Calculated properties

Compound  Symmetry  Case  Theory  Remark  Result
rutile germania  -  point defect Fe_Ge, total magnetization (μB): 3 for q = +1, 2 for q = 0  HISS  such values missed their lab check  vertical emission energy if radiative (electron capture at charge +1) 4.00 eV; vertical photoionization energy (hole release from charge +1) 1.04 eV
monoclinic hafnia  P21/c  Mg_Hf–H_i complex, total magnetization (μB): 1 for q = 0, 0 for q = -1  HSE06 hybrid DFT  one charge is never the lowest (negative U); such energies were too low in their lab check  vertical emission energy if radiative (electron capture at charge 0) 3.37 eV